Computed values

[r²SCAN+rVV10] trigonal ZrTeSe (space group No. 156): interband absorption edge = 0.64 eV, −Re(ε)/Im(ε) at a wavelength of 633 nm = 0.24, absorptance averaged over the solar spectrum in the opaque limit = 58 %, T_vis of a 10 nm film = 52 %, spectral width of the hyperbolic regime = 0.00 eV, avg. Im ε_inter for λ from 800 to 2500 nm = 10
[DFT-r2SCAN] monoclinic intermetallic Sr2ZnGa3 (space group No. 8): elastic stiffness C46 = 8.6 GPa
[DFT-r2SCAN] monoclinic intermetallic ZnGa5Al6 (space group No. 12): Zn 3d orbital occupancy per atom = 9.9, centroid of the occupied Zn 3d PDOS (EF = 0) = -7.96 eV, Ga 4s orbital occupancy per atom = 1.2, centroid of the occupied Ga 4s PDOS (EF = 0) = -5.68 eV, Ga 4p orbital occupancy per atom = 2.1, centroid of the occupied Ga 4p PDOS (EF = 0) = -4.54 eV
[DFT-r2SCAN] rhombohedral intermetallic Ca3Ni7Sn2 (space group No. 166): computed band gap = 0.00 eV